Calculated properties

When the (11-20) surface plane of CdGePAs (space group R3m) (6.1 Å slab) is calculated with PBEsol, the surface energy is 0.40 J/m2.

We ran PET-OMAD-S (machine-learned potential) on Ag2RbI3 (space group Cmcm) and found that its θD from elastic constants is 108.8 K.

When spinel MgY2Se4 is calculated with PBE, the bulk elastic modulus is 52 GPa.

When a neutral aluminum vacancy in Al2Sc3N5 (space group R-3m) (calculated in a cell of 40 atoms) is calculated with PBE (remark: doubtful: the moment doesn't fit the electron count, so bands are partly filled on this k-mesh), the total magnetization of the cell is 1.519 μ_B and the maximum spin magnetic moment on a single atom is 0.203 μ_B.